Computed values

r2SCAN+rVV10 gives a surface O atom (bonded to 2 La, and to Hf of the adsorbate; 1.1 Å above the adsorbate-free surface's top heavy atom) beside the adsorbed product of the step Hf(NMe2)4 → Hf(NMe2)3* + NMe2* on clean hexagonal La₂O₃(0001) (adsorbate coverage of 0.83 per nm²) (remark: the product may have lower forms) a shortest bond length O-La of 2.42 Å, a longest bond length O-La of 2.43 Å and a bond length O-Hf (to the adsorbate) of 1.97 Å.